Calculated properties

According to r2SCAN+rVV10, the etch step (*N)SiF3 + H2O(g) → *NH + SiF3(OH)(g) (H2O breaking the last Si-N back bond; once the site has reacted with 2 HF) on amorphous Si3N4 with 4.3 F and 4.3 NH per nm² (at the Si that starts bonded to F at 1.57, F at 1.57, F at 1.58 and N at 1.68 Å, whose 1.68 Å bond breaks, 1.16 nm² cell) (remark: one patch of a glass that a learned potential made; one site of one small amorphous model; the reference surface relaxed to a lower form; the surface is metastable, as it has a lower form) has an energy of the highest occupied state of the initial slab, referenced to vacuum of -6.39 eV and an energy of the lowest unoccupied state of the initial slab, referenced to vacuum of -2.17 eV.